First-principles data

crystal, symmetry, case, method, remark, result
near-interface V_Ge at pseudomorphic Ge on the (001) face of Si, -, "8.0 Å from interface 1 into the Ge, bonded to 4 Ge atoms", HSE, one site in one model; this method missed its lab check, "E_t − E_v (0/-1), Ge 0.08 eV; energy from the 0/-1 defect level up to the conduction band minimum of germanium 0.37 eV; E_t − E_v (0/-1), Si 1.04 eV; energy from the 0/-1 defect level up to the conduction band minimum of silicon 0.09 eV; E_t − E_v (-1/-2), Ge 0.27 eV; energy from the -1/-2 defect level up to the conduction band minimum of germanium 0.17 eV"
cubic SrTiO3, "Pm-3m, cubic", Pt_Sr, DD-RSH-CAM, "not converged with the cell's size; spin-orbit coupling matters here, and is left out; less sure for a partly filled d or f shell; an unsure finite-size correction; the carriers may be the host's own; a charge may not be stable", charge-state transition level (+6/+5) referenced to the VBM 0.58 eV; charge-state transition level (+6/+5) under the CBM 3.69 eV
hexagonal 2H-MoS2 (P63/mmc) with Mo sites 4.17% occupied by Os (7.7×10²⁰ dopants/cm³), -, "bulk layered crystal, periodic array of neutral dopants, at the undoped r2SCAN+rVV10 lattice, lowest competing form, site symmetry -6m2", r2SCAN+rVV10, not checked against measurements, energy relative to the preferred form with site symmetry mm2 0.32 eV; mean nearest-neighbour distance of osmium 2.379 angstrom; magnitude of the Os off-centring from the lattice site 0.00 angstrom; spin magnetic moment per dopant atom 1.79 μ_B
an O vacancy near the interface of orthorhombic Hf0.5Zr0.5O2(100) on amorphous Al2O3, -, "0.1 Å into the orthorhombic Hf0.5Zr0.5O2 from interface 2, at a site bonded to 1 Al + 1 Hf + 1 Zr, Fermi level at the VBM of orthorhombic Hf0.5Zr0.5O2, against O2 molecules", HISS, one site in one model; not checked against measurements, E^f (q = +2) -3.22 eV; E^f (q = +1) 2.10 eV; E^f (q = 0) 6.84 eV